NaHoCl4 (010) surface (P2/c, no. 13) | r2SCAN+rVV10 | CO adsorption energy with the functional used in this calculation -0.31 eV